When I elimination from cyclo[CH(SiI$_{3}$)CHCHCHCH]* to give cyclo[CH(SiI$_{2}$)CHCHCHCH]* + I* on the Si-terminated (011) face of PtSi (b < a < c) is calculated with optB88-vdW//rev-vdW-DF2 (remark: the same calculation in rev-vdW-DF2 missed its lab check), the reaction barrier measured from the adsorbed reactant is 0.61 eV and the E$_{a}$,app (from the gas-phase reactant) is -1.82 eV.

When *CoI$_{2}$ → *CoI + *I on CoSi$_{2}$(111) (Si-terminated) is calculated with optB88-vdW//rev-vdW-DF2 (remark: the same calculation in rev-vdW-DF2 missed its lab check), the reaction barrier measured from the adsorbed reactant is 0.30 eV.

We ran r2SCAN+rVV10//rev-vdW-DF2 on the reaction Ni(CH3NC(CH3)NCH2)(Me-amd)* → Ni(Me-amd)* + CH3NC(CH3)NCH2* on Al/Ni-terminated NiAl(110) (Me-amd: N,N'-dimethylacetamidinate) (remark: the same calculation in rev-vdW-DF2 missed its lab check) and found that its reaction barrier measured from the adsorbed reactant is 0.47 eV.

When the conversion of an adsorbed C5 ring to adsorbed CCCCC on Ru(0001) (ring-C5: a ring of bare carbon atoms) is calculated with RPBE//rev-vdW-DF2, the reaction barrier measured from the adsorbed reactant is 0.36 eV.

When the reaction TiHF3* → TiF3* + H* on Al-terminated γ-TiAl(110) is calculated with rev-vdW-DF2 (remark: this method missed its lab check; the saddle is mainly another motion than the bond's breaking), the reaction barrier measured from the adsorbed reactant is 0.49 eV.

When the reaction SiI3* → SiI2* + I* on Mo(110) is calculated with rev-vdW-DF2 (remark: this method missed its lab check; a reactant or product has no intact minimum; further bonds break past the saddle), the reaction barrier measured from the adsorbed reactant is 0.01 eV.

We ran RPBE//rev-vdW-DF2 on cyclo[C(CHCH$_{2}$)CHCHCHCH]* → cyclo[C(CCH$_{2}$)CHCHCHCH]* + H* on Al/Ir-terminated IrAl(110) and found that its reaction barrier measured from the adsorbed reactant is 1.13 eV.

When the reaction WH(Cp)* → WH* + (Cp)* on W(110) is calculated with rev-vdW-DF2 (remark: this method missed its lab check), the reaction barrier measured from the adsorbed reactant is 0.60 eV.

When *SiHCl$_{2}$ → *SiCl$_{2}$ + *H over Rh(211) is calculated with optB88-vdW//rev-vdW-DF2 (remark: the same calculation in rev-vdW-DF2 missed its lab check; the saddle is mainly another motion than the bond's breaking), the reaction barrier measured from the adsorbed reactant is 0.31 eV.

We ran rev-vdW-DF2 on the reaction H2O* → OH* + H* on Ir(111) precovered with 5.8 O per nm² (1.03 nm² cell) (remark: this method missed its lab check on clean surfaces' barriers) and found that its reaction barrier measured from the adsorbed reactant is 1.06 eV, its transition-state energy relative to the separately adsorbed products is 0.60 eV and its E$_{TS}$(covered) − E$_{TS}$(clean), both relative to the gas phase is 0.02 eV.

When the reaction MoBr* → Mo* + Br* on Si-terminated Mo3Si(110) is calculated with optB88-vdW//rev-vdW-DF2 (remark: the same calculation in rev-vdW-DF2 missed its lab check; the top lies below the separated reactants or products), the reaction barrier measured from the adsorbed reactant is 0.86 eV.

We ran RPBE//rev-vdW-DF2 on the reaction cyclo[CH(SiH)CHCHCHCH]* → (Cp)* + SiH* on Si-terminated NbSi$_{2}$(10$\bar{1}$2) and found that its reaction barrier measured from the adsorbed reactant is 0.35 eV.

When *CH$_{2}$C(OH)CHCO → *CH$_{2}$C(O)CHCO + *H over Ni(111) is calculated with rev-vdW-DF2 (remark: this method missed its lab check), the reaction barrier measured from the adsorbed reactant is 0.69 eV and the E$_{a}$,app (from the gas-phase reactant) is -1.76 eV.

We ran r2SCAN+rVV10//rev-vdW-DF2 on the reaction HCl* → Cl* + H* on Co/Si-terminated CoSi(100) precovered with 8.5 Cl per nm² (1.17 nm² cell) (remark: the same calculation in rev-vdW-DF2 missed its lab check on clean surfaces' barriers; the surface itself rearranges; the slab's lower magnetic state isn't used) and found that its reaction barrier measured from the adsorbed reactant is 0.77 eV and its E$_{a}$,app (from the gas-phase reactant) is 0.54 eV.

When the elementary step SiH$_{2}$N(CH$_{3}$)$_{2}$* → SiHN(CH$_{3}$)$_{2}$* + H* over the silicon-terminated (021) facet of C49-phase TiSi$_{2}$ (axis convention a < c < b) is calculated with optB88-vdW//rev-vdW-DF2 (remark: the same calculation in rev-vdW-DF2 missed its lab check), the reaction barrier measured from the adsorbed reactant is 0.33 eV.

When the elementary step MoO(OH)Br$_{2}$* + * → MoO$_{2}$Br$_{2}$* + H* on tetragonal MoSi$_{2}$(112) with Si termination is calculated with optB88-vdW//rev-vdW-DF2 (remark: the same calculation in rev-vdW-DF2 missed its lab check; the surface itself rearranges; the saddle is mainly another motion than the bond's breaking; further bonds break past the saddle), the reaction barrier measured from the adsorbed reactant is 1.15 eV.